First-principles data

Ge, interstitial hydrogen atom adjacent to a nitrogen substitutional, at the measured lattice, charge 0, atom: Ge with 1 N at 2.08 Å and 3 Ge at 2.43 to 2.51 Å, 2.1 Å from the defect; r²SCAN ΔSCF (remark: such values missed their lab check; one k-point can split like atoms by about 0.3 eV); ΔBE(Ge 2p) vs. defect-free bulk 0.56 eV; initial-state contribution to the Ge 2p core-level shift relative to the perfect crystal 0.51 eV; final-state term of the Ge 2p CLS (referenced to the defect-free bulk) 0.05 eV